Relaxed structures from a DFT study of SiH2I2 adsorbed on hydroxylated β-Ga2O3(010), with 5.8 terminal OH and 5.8 bridging OH per nm²

They can include metastable forms and reference structures, such as a clean host or a free molecule. Learned potentials proposed many of the starting structures, and made any amorphous part.

A slab (Ga48H34I2O88Si), relaxed in r2SCAN+rVV10 with the first 64 atoms held:
173
Lattice="11.595 0 0 -2.9132 11.8541 0 0 0 33" pbc="T T F"
H 0.086 2.013 5
H 5.877 2.017 5.003
H 3.481 5.823 5.08
H 9.279 5.826 5.08
H 0.776 6.104 5.14
H 6.575 6.106 5.142
H 3.143 9.469 5.338
H 8.938 9.467 5.337
O 2.661 6.245 5.365
O 8.458 6.245 5.366
O -0.102 5.953 5.536
O 5.697 5.956 5.538
O 2.764 10.25 5.752
O 8.56 10.249 5.751
O -0.211 1.915 5.909
O 5.583 1.913 5.912
H -0.789 7.461 6.334
H 5.008 7.463 6.335
H 4.661 0.448 6.402
H 10.461 0.448 6.402
H -1.98 11.414 6.382
H 3.818 11.414 6.382
H 4.384 3.201 6.571
H 10.173 3.206 6.567
Ga 0.117 4.928 7.009
Ga 5.914 4.929 7.009
Ga 2.827 6.977 6.999
Ga 8.624 6.977 7
O 1.466 0.061 7.066
O 7.263 0.061 7.067
O -1.32 7.886 7.054
O 4.476 7.888 7.054
O 1.3 11.826 7.138
O 7.098 11.827 7.137
O 1.547 3.789 7.156
O 7.344 3.789 7.156
O 4.306 3.982 7.152
O 10.102 3.982 7.155
O 1.374 8.075 7.207
O 7.172 8.075 7.207
Ga 1.709 9.922 7.244
Ga 7.506 9.922 7.244
Ga 1.116 1.959 7.26
Ga 6.912 1.959 7.261
Ga 2.921 4.041 8.534
Ga 8.717 4.042 8.535
Ga 4.236 1.048 8.644
Ga 10.034 1.049 8.644
O 2.686 2.036 8.598
O 8.483 2.036 8.598
O 0.06 5.902 8.586
O 5.857 5.903 8.587
O 2.857 5.961 8.554
O 8.654 5.961 8.554
Ga -0.029 7.827 8.558
Ga 5.768 7.827 8.558
O 0.17 9.835 8.603
O 5.967 9.835 8.604
Ga -1.381 10.825 8.586
Ga 4.416 10.825 8.587
O 2.834 9.941 8.747
O 8.632 9.941 8.747
O 0.025 1.931 8.768
O 5.823 1.93 8.769
O 4.149 3.978 10.048
O 9.948 3.978 10.046
O -1.294 7.881 10.038
O 4.504 7.881 10.04
O 1.541 3.848 10.133
O 7.338 3.846 10.131
Ga -0.036 4.837 10.067
Ga 5.761 4.836 10.066
Ga 2.897 7.003 10.072
Ga 8.695 7.003 10.072
O 1.33 8.015 10.139
O 7.128 8.014 10.14
O 4.275 0.049 10.189
O 10.074 0.048 10.188
Ga 1.329 1.869 10.22
Ga 7.128 1.866 10.22
Ga 1.55 9.994 10.212
Ga 7.347 9.993 10.213
O -1.402 11.814 10.157
O 4.395 11.812 10.158
Ga 2.982 4.043 11.564
Ga 8.781 4.038 11.559
O 0.048 5.904 11.567
O 5.845 5.9 11.566
O 2.815 5.962 11.592
O 8.612 5.956 11.588
Ga -0.126 7.82 11.561
Ga 5.671 7.818 11.564
O 0.09 9.802 11.648
O 5.889 9.799 11.648
Ga 4.352 1.067 11.733
Ga 10.152 1.062 11.733
O 0.173 1.923 11.743
O 5.971 1.922 11.744
O 2.774 2.061 11.658
O 8.575 2.056 11.656
O 2.706 9.942 11.746
O 8.505 9.942 11.748
Ga -1.478 10.816 11.714
Ga 4.321 10.812 11.714
O 4.285 4.004 13.004
O 10.09 4.006 12.998
O -1.417 7.843 13.015
O 4.387 7.849 13.021
Ga 0.082 4.892 13.084
Ga 5.877 4.88 13.079
Ga 2.803 6.965 13.134
Ga 8.596 6.951 13.132
O 1.637 3.913 13.172
O 7.437 3.904 13.163
O 1.244 7.947 13.16
O 7.046 7.944 13.161
Ga 1.442 9.965 13.231
Ga 7.243 9.959 13.234
O 4.262 0.038 13.255
O 10.065 0.032 13.256
Ga 1.411 1.899 13.26
Ga 7.207 1.891 13.26
O -1.438 11.83 13.266
O 4.363 11.824 13.266
Ga 3.208 3.998 14.526
Ga 9.006 3.989 14.511
Ga -0.295 7.848 14.518
Ga 5.512 7.843 14.527
O 0.021 1.969 14.644
O 5.815 1.974 14.642
O 2.779 2.166 14.636
O 8.578 2.162 14.633
O 5.909 5.94 14.595
O 0.103 5.951 14.607
O 0.034 9.695 14.579
O 5.843 9.692 14.585
O 2.858 5.898 14.671
O 8.651 5.883 14.671
O 2.735 9.898 14.736
O 8.537 9.889 14.75
Ga 4.208 1.029 14.824
Ga 10.007 1.024 14.823
Ga -1.407 10.804 14.809
Ga 4.392 10.791 14.81
H -0.03 2.744 15.233
H 5.784 2.731 15.253
H -0.346 5.45 15.332
H 5.449 5.457 15.322
H 9.193 6.383 15.349
H 3.384 6.396 15.36
H 2.207 10.318 15.458
H 8.002 10.319 15.461
O 4.521 4.048 15.883
O 10.329 4.044 15.861
O -1.366 7.526 16.017
O 4.481 7.5 16.026
H 1.415 8.013 16.348
H -1.843 8.301 16.33
O 1.518 11.839 16.282
O 7.325 11.843 16.284
O 4.569 11.55 16.43
O -1.241 11.517 16.452
H 4.224 8.261 16.559
H 0.848 0.074 16.742
H 6.649 0.073 16.738
H 0.644 11.697 16.688
H 6.45 11.686 16.682
H 10.047 4.067 16.779
H 4.193 4.184 16.777
Si 1.211 7.779 17.793
I 1.445 5.365 18.167
H -0.083 8.222 18.331
I 2.949 9.062 18.934

A slab (Ga48H34I2O88Si), relaxed in r2SCAN+rVV10 with the first 64 atoms held:
173
Lattice="11.595 0 0 -2.9132 11.8541 0 0 0 33" pbc="T T F"
H 0.086 2.013 5
H 5.877 2.017 5.003
H 3.481 5.823 5.08
H 9.279 5.826 5.08
H 0.776 6.104 5.14
H 6.575 6.106 5.142
H 3.143 9.469 5.338
H 8.938 9.467 5.337
O 2.661 6.245 5.365
O 8.458 6.245 5.366
O -0.102 5.953 5.536
O 5.697 5.956 5.538
O 2.764 10.25 5.752
O 8.56 10.249 5.751
O -0.211 1.915 5.909
O 5.583 1.913 5.912
H -0.789 7.461 6.334
H 5.008 7.463 6.335
H 4.661 0.448 6.402
H 10.461 0.448 6.402
H -1.98 11.414 6.382
H 3.818 11.414 6.382
H 4.384 3.201 6.571
H 10.173 3.206 6.567
Ga 0.117 4.928 7.009
Ga 5.914 4.929 7.009
Ga 2.827 6.977 6.999
Ga 8.624 6.977 7
O 1.466 0.061 7.066
O 7.263 0.061 7.067
O -1.32 7.886 7.054
O 4.476 7.888 7.054
O 1.3 11.826 7.138
O 7.098 11.827 7.137
O 1.547 3.789 7.156
O 7.344 3.789 7.156
O 4.306 3.982 7.152
O 10.102 3.982 7.155
O 1.374 8.075 7.207
O 7.172 8.075 7.207
Ga 1.709 9.922 7.244
Ga 7.506 9.922 7.244
Ga 1.116 1.959 7.26
Ga 6.912 1.959 7.261
Ga 2.921 4.041 8.534
Ga 8.717 4.042 8.535
Ga 4.236 1.048 8.644
Ga 10.034 1.049 8.644
O 2.686 2.036 8.598
O 8.483 2.036 8.598
O 0.06 5.902 8.586
O 5.857 5.903 8.587
O 2.857 5.961 8.554
O 8.654 5.961 8.554
Ga -0.029 7.827 8.558
Ga 5.768 7.827 8.558
O 0.17 9.835 8.603
O 5.967 9.835 8.604
Ga -1.381 10.825 8.586
Ga 4.416 10.825 8.587
O 2.834 9.941 8.747
O 8.632 9.941 8.747
O 0.025 1.931 8.768
O 5.823 1.93 8.769
O 9.945 3.982 10.048
O -1.29 7.885 10.039
O 4.508 7.874 10.043
O 1.543 3.847 10.136
O 7.337 3.85 10.129
O 4.15 3.98 10.057
Ga -0.034 4.836 10.068
Ga 5.761 4.844 10.076
Ga 2.898 7.001 10.07
Ga 8.701 7.009 10.066
O 1.333 8.014 10.133
O 7.129 8.01 10.141
O 4.278 0.05 10.19
O 10.071 0.049 10.188
Ga 1.328 1.871 10.222
Ga 7.122 1.872 10.218
Ga 1.549 9.993 10.212
Ga 7.347 9.993 10.216
O -1.403 11.816 10.156
O 4.393 11.818 10.154
Ga 2.988 4.04 11.576
Ga 8.771 4.052 11.558
O 0.05 5.904 11.565
O 5.835 5.887 11.593
O 2.814 5.957 11.587
O 8.602 5.968 11.584
Ga -0.116 7.821 11.562
Ga 5.682 7.809 11.565
O 0.092 9.806 11.643
O 5.893 9.792 11.646
Ga 4.347 1.06 11.737
Ga 10.15 1.067 11.731
O 0.172 1.923 11.746
O 5.954 1.947 11.746
O 2.775 2.064 11.658
O 8.57 2.065 11.653
O 2.71 9.933 11.742
O 8.504 9.937 11.748
Ga -1.48 10.81 11.71
Ga 4.324 10.802 11.699
O 10.074 4.038 12.994
O -1.414 7.835 13.01
O 4.402 7.83 13.017
O 4.258 4.013 13.071
Ga 0.072 4.91 13.094
Ga 5.851 4.865 13.118
Ga 2.793 6.981 13.112
Ga 8.599 6.965 13.121
O 1.24 7.96 13.135
O 10.062 0.037 13.249
Ga 7.213 1.899 13.23
O 1.615 3.909 13.183
O 7.434 3.918 13.165
O 7.053 7.96 13.182
Ga 1.441 9.964 13.231
Ga 7.245 9.97 13.245
O 4.373 11.828 13.233
O 4.286 0.038 13.262
Ga 1.414 1.877 13.264
O -1.429 11.816 13.261
Ga 3.093 4.014 14.547
Ga 9.019 3.978 14.523
Ga -0.315 7.857 14.533
Ga 5.488 7.86 14.532
O 2.821 2.147 14.592
O 8.581 2.155 14.618
O 2.898 5.94 14.641
O 0.13 5.988 14.601
O 0.036 9.686 14.586
O 5.821 9.706 14.589
O 0.042 1.942 14.659
O 5.882 2.015 14.703
O 5.951 5.92 14.666
O 8.573 5.895 14.707
O 2.746 9.868 14.736
Ga 10.016 1.022 14.824
Ga 4.257 1.051 14.834
O 8.53 9.927 14.757
Ga -1.401 10.811 14.823
Ga 4.375 10.816 14.786
H 6.896 5.879 14.942
H -0.05 2.75 15.209
H -0.292 5.473 15.335
H 3.426 6.452 15.331
H 9.143 6.444 15.371
H 2.202 10.311 15.438
H 6.429 1.781 15.475
H 7.994 10.35 15.477
O 10.395 4.028 15.773
O -1.475 7.489 15.941
O 4.456 7.505 16.026
O 1.586 11.793 16.241
H 1.66 4.007 16.265
O 3.97 4.065 16.264
H 4.654 4.745 16.345
O 4.426 11.786 16.309
O 7.271 11.811 16.265
H 4.026 8.268 16.422
O -1.145 11.543 16.437
H -1.816 8.226 16.455
H 1.043 0.241 16.75
H 10.311 4.156 16.732
H 0.722 11.687 16.683
H 6.413 11.714 16.707
H 3.559 11.77 16.744
Si 2.522 4.29 17.466
H 3.06 5.603 17.867
I 0.238 4.897 18.737
I 3.144 2.339 18.816

A slab (Ga48H34I2O88Si), relaxed in r2SCAN+rVV10 with the first 64 atoms held:
173
Lattice="11.595 0 0 -2.9132 11.8541 0 0 0 33" pbc="T T F"
H 0.086 2.013 5
H 5.877 2.017 5.003
H 3.481 5.823 5.08
H 9.279 5.826 5.08
H 0.776 6.104 5.14
H 6.575 6.106 5.142
H 3.143 9.469 5.338
H 8.938 9.467 5.337
O 2.661 6.245 5.365
O 8.458 6.245 5.366
O -0.102 5.953 5.536
O 5.697 5.956 5.538
O 2.764 10.25 5.752
O 8.56 10.249 5.751
O -0.211 1.915 5.909
O 5.583 1.913 5.912
H -0.789 7.461 6.334
H 5.008 7.463 6.335
H 4.661 0.448 6.402
H 10.461 0.448 6.402
H -1.98 11.414 6.382
H 3.818 11.414 6.382
H 4.384 3.201 6.571
H 10.173 3.206 6.567
Ga 0.117 4.928 7.009
Ga 5.914 4.929 7.009
Ga 2.827 6.977 6.999
Ga 8.624 6.977 7
O 1.466 0.061 7.066
O 7.263 0.061 7.067
O -1.32 7.886 7.054
O 4.476 7.888 7.054
O 1.3 11.826 7.138
O 7.098 11.827 7.137
O 1.547 3.789 7.156
O 7.344 3.789 7.156
O 4.306 3.982 7.152
O 10.102 3.982 7.155
O 1.374 8.075 7.207
O 7.172 8.075 7.207
Ga 1.709 9.922 7.244
Ga 7.506 9.922 7.244
Ga 1.116 1.959 7.26
Ga 6.912 1.959 7.261
Ga 2.921 4.041 8.534
Ga 8.717 4.042 8.535
Ga 4.236 1.048 8.644
Ga 10.034 1.049 8.644
O 2.686 2.036 8.598
O 8.483 2.036 8.598
O 0.06 5.902 8.586
O 5.857 5.903 8.587
O 2.857 5.961 8.554
O 8.654 5.961 8.554
Ga -0.029 7.827 8.558
Ga 5.768 7.827 8.558
O 0.17 9.835 8.603
O 5.967 9.835 8.604
Ga -1.381 10.825 8.586
Ga 4.416 10.825 8.587
O 2.834 9.941 8.747
O 8.632 9.941 8.747
O 0.025 1.931 8.768
O 5.823 1.93 8.769
O 4.151 3.977 10.046
O 9.947 3.979 10.049
O -1.293 7.88 10.04
O 4.505 7.88 10.041
O 1.541 3.846 10.133
O 7.34 3.848 10.134
Ga -0.035 4.837 10.067
Ga 5.762 4.836 10.067
Ga 2.898 7.001 10.074
Ga 8.695 7.002 10.073
O 1.331 8.014 10.139
O 7.128 8.015 10.14
O 4.277 0.049 10.189
O 10.074 0.049 10.189
Ga 1.33 1.867 10.221
Ga 7.129 1.868 10.221
Ga 1.55 9.993 10.213
Ga 7.348 9.993 10.213
O -1.401 11.813 10.157
O 4.397 11.814 10.158
Ga 2.984 4.039 11.561
Ga 8.782 4.042 11.565
O 0.049 5.901 11.567
O 5.848 5.901 11.567
O 2.816 5.957 11.592
O 8.616 5.962 11.594
Ga -0.123 7.818 11.563
Ga 5.673 7.818 11.564
O 0.094 9.8 11.647
O 5.889 9.8 11.649
Ga 4.356 1.066 11.732
Ga 10.151 1.065 11.735
O 0.174 1.921 11.745
O 5.973 1.925 11.745
O 2.777 2.058 11.657
O 8.574 2.059 11.659
O 2.71 9.941 11.746
O 8.506 9.941 11.746
Ga -1.476 10.812 11.713
Ga 4.321 10.814 11.715
O 4.292 4.005 12.999
O 10.087 4.002 13.004
O -1.404 7.849 13.024
O 4.388 7.841 13.021
Ga 0.082 4.883 13.081
Ga 5.882 4.886 13.082
Ga 2.805 6.952 13.138
Ga 8.604 6.969 13.132
O 1.639 3.905 13.167
O 7.441 3.91 13.174
O 1.253 7.942 13.161
O 7.046 7.947 13.16
Ga 1.449 9.963 13.231
Ga 7.238 9.962 13.23
O 4.269 0.035 13.253
O 10.061 0.035 13.257
Ga 1.411 1.892 13.261
Ga 7.212 1.894 13.262
O -1.433 11.825 13.266
O 4.362 11.826 13.266
Ga 3.212 3.99 14.515
Ga 9.01 3.993 14.525
Ga -0.27 7.843 14.523
Ga 5.508 7.845 14.529
O 0.021 1.962 14.65
O 5.82 1.969 14.643
O 2.78 2.161 14.636
O 8.581 2.163 14.638
O 0.109 5.941 14.6
O 5.916 5.948 14.6
O 0.05 9.696 14.578
O 5.836 9.692 14.588
O 2.858 5.884 14.677
O 8.67 5.899 14.67
O 2.741 9.887 14.741
O 8.534 9.895 14.731
Ga 4.212 1.025 14.821
Ga 10.005 1.021 14.829
Ga -1.404 10.789 14.805
Ga 4.39 10.797 14.812
H -0.021 2.729 15.249
H 5.771 2.741 15.236
H -0.343 5.45 15.328
H 5.47 5.455 15.33
H 3.395 6.388 15.359
H 9.193 6.386 15.359
H 8.003 10.319 15.449
H 2.206 10.3 15.461
O 4.536 4.036 15.86
O 10.329 4.048 15.877
O 4.457 7.49 16.022
O -1.282 7.546 16.051
O 1.518 11.848 16.286
O 7.317 11.827 16.284
H 7.379 7.987 16.4
O 4.551 11.55 16.436
H 4.098 8.259 16.475
H -1.509 8.354 16.52
O -1.246 11.485 16.457
H 0.85 0.057 16.743
H 6.635 0.1 16.722
H 0.642 11.688 16.681
H 6.445 11.676 16.69
H 4.253 4.091 16.777
H 9.997 4.134 16.776
Si 7.484 7.67 17.84
I 7.295 5.236 18.092
H 8.798 8.061 18.384
I 5.791 8.893 19.074

A slab (Ga48H34I2O88Si), relaxed in r2SCAN+rVV10 with the first 64 atoms held:
173
Lattice="11.595 0 0 -2.9132 11.8541 0 0 0 33" pbc="T T F"
H 0.086 2.013 5
H 5.877 2.017 5.003
H 3.481 5.823 5.08
H 9.279 5.826 5.08
H 0.776 6.104 5.14
H 6.575 6.106 5.142
H 3.143 9.469 5.338
H 8.938 9.467 5.337
O 2.661 6.245 5.365
O 8.458 6.245 5.366
O -0.102 5.953 5.536
O 5.697 5.956 5.538
O 2.764 10.25 5.752
O 8.56 10.249 5.751
O -0.211 1.915 5.909
O 5.583 1.913 5.912
H -0.789 7.461 6.334
H 5.008 7.463 6.335
H 4.661 0.448 6.402
H 10.461 0.448 6.402
H -1.98 11.414 6.382
H 3.818 11.414 6.382
H 4.384 3.201 6.571
H 10.173 3.206 6.567
Ga 0.117 4.928 7.009
Ga 5.914 4.929 7.009
Ga 2.827 6.977 6.999
Ga 8.624 6.977 7
O 1.466 0.061 7.066
O 7.263 0.061 7.067
O -1.32 7.886 7.054
O 4.476 7.888 7.054
O 1.3 11.826 7.138
O 7.098 11.827 7.137
O 1.547 3.789 7.156
O 7.344 3.789 7.156
O 4.306 3.982 7.152
O 10.102 3.982 7.155
O 1.374 8.075 7.207
O 7.172 8.075 7.207
Ga 1.709 9.922 7.244
Ga 7.506 9.922 7.244
Ga 1.116 1.959 7.26
Ga 6.912 1.959 7.261
Ga 2.921 4.041 8.534
Ga 8.717 4.042 8.535
Ga 4.236 1.048 8.644
Ga 10.034 1.049 8.644
O 2.686 2.036 8.598
O 8.483 2.036 8.598
O 0.06 5.902 8.586
O 5.857 5.903 8.587
O 2.857 5.961 8.554
O 8.654 5.961 8.554
Ga -0.029 7.827 8.558
Ga 5.768 7.827 8.558
O 0.17 9.835 8.603
O 5.967 9.835 8.604
Ga -1.381 10.825 8.586
Ga 4.416 10.825 8.587
O 2.834 9.941 8.747
O 8.632 9.941 8.747
O 0.025 1.931 8.768
O 5.823 1.93 8.769
O 4.152 3.977 10.046
O 9.946 3.98 10.05
O -1.294 7.881 10.038
O 4.504 7.88 10.039
O 1.541 3.846 10.131
O 7.339 3.848 10.136
Ga -0.036 4.837 10.068
Ga 5.763 4.839 10.071
Ga 2.897 7.004 10.07
Ga 8.695 7.002 10.074
O 1.331 8.016 10.139
O 7.127 8.014 10.14
O 4.277 0.049 10.189
O 10.071 0.048 10.188
Ga 1.329 1.867 10.219
Ga 7.127 1.869 10.222
Ga 1.55 9.994 10.214
Ga 7.347 9.992 10.212
O -1.402 11.813 10.156
O 4.396 11.814 10.16
Ga 2.985 4.038 11.558
Ga 8.781 4.044 11.567
O 0.047 5.905 11.566
O 5.846 5.901 11.574
O 2.812 5.955 11.583
O 8.611 5.962 11.595
Ga -0.127 7.822 11.562
Ga 5.671 7.818 11.564
O 0.092 9.802 11.645
Ga 4.355 1.066 11.733
Ga 10.148 1.062 11.733
O 0.17 1.919 11.74
O 5.972 1.922 11.747
O 2.776 2.058 11.656
O 8.572 2.061 11.664
O 5.888 9.8 11.652
O 2.709 9.947 11.749
O 8.504 9.936 11.745
Ga -1.479 10.81 11.711
Ga 4.322 10.818 11.719
O 4.291 4.008 13.001
O 10.084 4.009 13.004
O 4.379 7.843 13.009
O -1.414 7.85 13.018
Ga 0.077 4.892 13.083
Ga 5.876 4.899 13.099
Ga 2.796 6.95 13.127
Ga 8.598 6.96 13.141
O 1.629 3.902 13.161
O 7.432 3.915 13.184
O 7.039 7.94 13.166
O 1.25 7.952 13.157
Ga 7.239 9.95 13.232
Ga 1.448 9.963 13.232
O 4.269 0.035 13.256
O 10.058 0.022 13.25
Ga 1.404 1.891 13.256
Ga 7.21 1.902 13.265
O -1.436 11.824 13.261
O 4.362 11.831 13.274
Ga 3.191 3.993 14.505
Ga 9.01 3.995 14.534
Ga 5.479 7.846 14.532
Ga -0.286 7.854 14.52
O 0.027 1.953 14.646
O 2.779 2.161 14.627
O 8.589 2.163 14.638
O 0.113 5.96 14.596
O 5.898 5.958 14.63
O 0.047 9.701 14.58
O 5.835 9.687 14.597
O 5.822 1.976 14.653
O 2.837 5.877 14.656
O 8.671 5.893 14.683
O 8.542 9.887 14.733
Ga 4.212 1.032 14.819
Ga 10.013 1.014 14.815
O 2.738 9.9 14.758
Ga -1.403 10.8 14.806
Ga 4.395 10.805 14.819
H -0.077 2.764 15.185
H 5.743 2.772 15.213
H -0.322 5.468 15.332
H 5.436 5.462 15.348
H 3.37 6.407 15.334
H 9.219 6.398 15.353
H 2.201 10.339 15.462
H 8.009 10.287 15.46
O 10.402 4.039 15.829
O 4.506 4.045 15.86
O -1.323 7.529 16.025
O 4.317 7.54 15.962
H 3.807 8.317 16.217
O 4.436 0 16.286
O 7.305 11.843 16.289
H -1.767 8.306 16.382
O -1.238 11.523 16.444
O 4.549 11.54 16.453
H 0.858 0.098 16.727
H 6.626 0.074 16.741
H 10.106 3.89 16.732
H 0.646 11.691 16.678
H 6.425 11.708 16.687
H 4.214 4.036 16.775
I 7.415 4.012 17.802
I 7.198 8.088 17.849
H 9.758 6.155 18.314
Si 8.335 6.113 18.699
H 8.141 6.058 20.161

A slab (Ga48H34I2O88Si), relaxed in r2SCAN+rVV10 with the first 64 atoms held:
173
Lattice="11.595 0 0 -2.9132 11.8541 0 0 0 33" pbc="T T F"
H 0.086 2.013 5
H 5.877 2.017 5.003
H 3.481 5.823 5.08
H 9.279 5.826 5.08
H 0.776 6.104 5.14
H 6.575 6.106 5.142
H 3.143 9.469 5.338
H 8.938 9.467 5.337
O 2.661 6.245 5.365
O 8.458 6.245 5.366
O -0.102 5.953 5.536
O 5.697 5.956 5.538
O 2.764 10.25 5.752
O 8.56 10.249 5.751
O -0.211 1.915 5.909
O 5.583 1.913 5.912
H -0.789 7.461 6.334
H 5.008 7.463 6.335
H 4.661 0.448 6.402
H 10.461 0.448 6.402
H -1.98 11.414 6.382
H 3.818 11.414 6.382
H 4.384 3.201 6.571
H 10.173 3.206 6.567
Ga 0.117 4.928 7.009
Ga 5.914 4.929 7.009
Ga 2.827 6.977 6.999
Ga 8.624 6.977 7
O 1.466 0.061 7.066
O 7.263 0.061 7.067
O -1.32 7.886 7.054
O 4.476 7.888 7.054
O 1.3 11.826 7.138
O 7.098 11.827 7.137
O 1.547 3.789 7.156
O 7.344 3.789 7.156
O 4.306 3.982 7.152
O 10.102 3.982 7.155
O 1.374 8.075 7.207
O 7.172 8.075 7.207
Ga 1.709 9.922 7.244
Ga 7.506 9.922 7.244
Ga 1.116 1.959 7.26
Ga 6.912 1.959 7.261
Ga 2.921 4.041 8.534
Ga 8.717 4.042 8.535
Ga 4.236 1.048 8.644
Ga 10.034 1.049 8.644
O 2.686 2.036 8.598
O 8.483 2.036 8.598
O 0.06 5.902 8.586
O 5.857 5.903 8.587
O 2.857 5.961 8.554
O 8.654 5.961 8.554
Ga -0.029 7.827 8.558
Ga 5.768 7.827 8.558
O 0.17 9.835 8.603
O 5.967 9.835 8.604
Ga -1.381 10.825 8.586
Ga 4.416 10.825 8.587
O 2.834 9.941 8.747
O 8.632 9.941 8.747
O 0.025 1.931 8.768
O 5.823 1.93 8.769
O 4.148 3.974 10.045
O 9.951 3.981 10.045
O 4.509 7.884 10.044
O 1.534 3.849 10.134
O 7.344 3.843 10.128
Ga -0.037 4.849 10.078
Ga 5.762 4.829 10.06
Ga 2.9 7.004 10.075
Ga 8.707 7.011 10.066
O -1.281 7.887 10.057
O 1.335 8.017 10.147
O 7.134 8.016 10.136
O 4.399 11.819 10.143
O 4.276 0.049 10.19
O 10.068 0.05 10.206
Ga 1.316 1.87 10.222
Ga 7.131 1.87 10.214
Ga 1.544 9.989 10.21
Ga 7.348 9.995 10.213
O -1.4 11.817 10.151
Ga 2.973 4.042 11.556
Ga 8.787 4.042 11.558
O 0.071 5.918 11.575
O 5.849 5.893 11.557
O 2.828 5.96 11.595
O 8.634 5.964 11.577
Ga -0.118 7.83 11.608
Ga 5.691 7.807 11.563
O 0.098 9.811 11.65
Ga 4.339 1.083 11.72
O 0.144 1.908 11.736
O 5.96 1.932 11.73
O 8.58 2.045 11.667
O 2.757 2.064 11.652
O 5.897 9.791 11.658
O 2.707 9.947 11.743
O 8.508 9.954 11.742
Ga -1.472 10.818 11.703
Ga 4.325 10.795 11.672
Ga 10.14 1.023 11.79
O 4.284 3.969 12.992
O 10.089 4.033 12.993
O 4.416 7.828 13.024
O 7.427 3.897 13.127
Ga 0.072 4.935 13.109
Ga 5.87 4.868 13.063
Ga 2.819 6.963 13.139
Ga 8.667 6.953 13.12
O -1.332 7.822 13.097
O 1.464 0.001 13.241
Ga 7.213 1.912 13.224
O 1.613 3.92 13.169
O 7.088 7.918 13.157
O 1.291 7.976 13.202
Ga 1.456 9.982 13.231
O 4.362 11.836 13.198
O 4.27 0.057 13.258
Ga 1.346 1.919 13.259
Ga 7.276 9.914 13.253
O 7.132 11.847 13.351
Ga 3.185 3.99 14.502
Ga 9.025 4.011 14.513
Ga 5.531 7.789 14.533
O -0.082 1.971 14.587
O 2.734 2.16 14.63
O 8.566 2.216 14.63
O 5.915 5.901 14.591
O 8.615 5.861 14.645
O 5.89 9.622 14.607
O 0.073 9.772 14.554
O 5.863 1.91 14.692
O 2.866 5.869 14.658
O 0.053 5.951 14.655
Ga -0.199 7.884 14.702
O 8.604 9.876 14.676
O 2.834 10.028 14.719
Ga 4.515 10.8 14.707
Ga 4.202 1.069 14.785
Ga -1.395 10.812 14.753
Ga 9.894 0.972 14.927
H -0.107 2.735 15.191
H 5.761 2.725 15.229
H 8.79 9.036 15.17
H 5.449 5.422 15.318
H 9.081 6.408 15.338
H -0.352 5.432 15.391
H 3.382 6.355 15.368
H 2.484 9.566 15.51
O 4.542 3.991 15.818
O -1.794 7.824 15.795
O 10.311 4.064 15.903
O 8.191 0.022 15.984
O 4.518 7.419 16.033
H 7.673 0.818 16.176
O 4.044 0.313 16.434
O -1.577 11.592 16.398
H 4.087 8.112 16.541
H 0.125 0.22 16.584
O 10.658 0.526 16.614
H 2.144 0.194 16.681
H 4.304 3.906 16.746
H -1.548 7.939 16.72
H 10.007 3.909 16.801
I 1.284 8.038 17.13
H 7.194 11.724 17.058
H 3.135 10.88 17.468
Si 2.036 11.834 17.719
I 6.181 2.032 18.453
H 1.193 11.453 18.865
